Computed values

r2SCAN+rVV10 run on bare amorphous Al2O3, surface Al atom (bonded to 3 O, and to Cl of the adsorbate; 0.2 Å below the adsorbate-free surface's top heavy atom) beside intact adsorbed HfCl4, coverage 0.90 per nm² (remark: one small patch, and a learned potential made the glass; at best metastable, as a reacted form is lower) finished: shortest Al–O bond length = 1.68 Å, largest bond length d(Al–O) = 1.78 Å, d(Al–Cl_ads) = 2.25 Å